Computed values

Ga<sub>4</sub>InN<sub>3</sub>PSb [Cm, No. 8] was studied in PET-OMat-S (machine-learned potential), where its atomic volume equals 17.1 Å^3/atom.
Cd<sub>4</sub>Se<sub>5</sub>Zn [R3m, No. 160] was studied in PBEsol, where its direction-averaged hole mass m<sub>h</sub> (harmonic mean) equals 0.151 mₑ, its Hill shear modulus equals 16.84 GPa, its E<sub>VRH</sub> equals 45.73 GPa, its C<sub>11</sub> equals 79.17 GPa and its C<sub>12</sub> equals 40.98 GPa.
HfSe<sub>4</sub>Te [C2/m, No. 12] was studied in r²SCAN, where its CBM effective mass equals 0.15 mₑ.
La substituting for Y in YZnGa2 [P4/mmm] (1 in 8) was studied in r²SCAN (remark: doubtful: a label or description may not fit the structure that was computed), where its lattice parameter along the a axis equals 4.269 Å and its c-axis length equals 4.217 Å.